Calculated properties

monoclinic BaSbAs [Pm] was studied in Meep, on r2SCAN, where its extinction ratio of the wire-grid polariser at a wavelength of 365 nm equals 32.1 dB and its WGP transmittance at 365 nm equals 64 %.
CdMnVO5 [Pbam] was studied in r2SCAN, where its magnetization M equals 0.00 Bohr magnetons per atom.